DFT results

PbFBr, sheet, on the lattice of PbFI | HSE06 | computed band-gap energy 3.99 eV
Sn3P4 (P-43m, cubic), (111) biaxial strain, ε = +1.6% | r2SCAN | computed band-gap energy 1.03 eV
HfTi2Cr2N5 (R3m, rhombohedral), (0001) biaxial strain, ε = +1.6% | PBEsol+DMFT | computed band-gap energy 0.00 eV
Co2AgCu (P4mm, tetragonal) | HISS | computed band-gap energy 0.00 eV